When ordered Hf$_{0.5}$Ti$_{0.5}$Au$_{2}$ (P4/mmm) is calculated with DFT-r2SCAN, the quadrupole coupling size (Ti) is 6.98 MHz and the highest NQR line (Ti) is 1.50 MHz.
When Al$_{2}$Pd$_{2}$Mg (P4/mbm) is calculated with DFT-r2SCAN, the quadrupole coupling size (Pd) is 78.0 MHz, the highest NQR line (Pd) is 21.4 MHz, the field gradient Vzz (Al) is 1.45 ×10²¹ V/m², the field gradient's asymmetry (Al) is 0.67, the quadrupole coupling size (Al) is 5.15 MHz and the highest NQR line (Al) is 1.44 MHz.